Simulation summary

Compound, Symmetry, Functional, Remark, Result
Ba3CaAg4Se2Te2F4, I4mm, optB88-vdW, doubtful: it includes the strain energy of another functional's geometry, energy relative to the composition-weighted average of Ba2Ag2SeTeF2 and Ca2Ag2SeTeF2 in their P4mm forms 17.06 meV/atom
Ta5Pd, P4/mmm, PET-OMAD-S (machine-learned potential), -, cell volume per atom 17.2 Å3/atom